First-principles data

stannite-type Cu2ZnGeTe4 was studied in HSE, where its computed bandgap equals 0.39 eV.
Within HSE, a (110)-oriented orthorhombic AuCu2Zn surface [Pmm2, No. 25] (10.8 Å thick layer) is found to have a computed bandgap of 0.00 eV.
Within HSE, a (110)-oriented tetragonal HfTaMn2 surface [P4/mmm, No. 123] (6.5 Å thick layer) is found to have a computed bandgap of 0.00 eV.
a (11-20)-oriented rhombohedral Hf3ZrC2N2 surface [R3m, No. 160] (6.5 Å thick layer) was studied in GGA-PBEsol, where its computed bandgap equals 0.00 eV.